Simulation summary

Formula & Space group & Theory & Result \\
\hline
tetragonal VPdPt6 & #123 & r²SCAN & shear modulus 93.5 GPa; Young's modulus 250 GPa; Poisson ratio 0.34; density 18.5 g/cm³; hydrostatic bulk modulus 252 GPa; universal anisotropy index 0.29 \\
Zr3Rh2IrAl3 & P-62m & r²SCAN & interband ε2 (3 eV) 17; interband ε2 (5 eV) 9.3 \\
triclinic RaOs2F12 & #2 & r2SCAN+rVV10 shifted to the HSE06 gap & onset of direct absorption at 1 per μm 3.72 eV; calculated onset above band gap 0.05 eV; onset of direct absorption at 10 per μm 6.20 eV; direct absorption at 589 nm 0.00 per μm; efficiency of an ideal solar cell 0.5 μm thick by direct absorption 0.5 % \\
tetragonal NbCo3Ga2 & #123 & r²SCAN & states at the Fermi level per eV per atom of its element (Nb 4d) 0.68; states at the Fermi level per eV per atom of its element (Co 3d) 0.44; states at the Fermi level per eV per atom of its element (Ga 4s) 0.014; states at the Fermi level per eV per atom of its element (Ga 4p) 0.11 \\
keutschite (AgCu2AsS4) & - & r²SCAN & distance to the next valence band 0.04 eV \\
LuNi4B & P6/mmm & r²SCAN & interband ε2 (3 eV) 11; interband ε2 (5 eV) 8.2 \\
orthorhombic Sc4NS3 & #65 & r²SCAN & calculated band gap 0.00 eV \\
tetragonal Ca2Ge2Sb & #127 & r2SCAN+rVV10 & absorption of a small sphere in water (400 to 700 nm) 13 μm²/μm³; absorption of a small sphere in water (700 to 1350 nm) 8.6 μm²/μm³ \\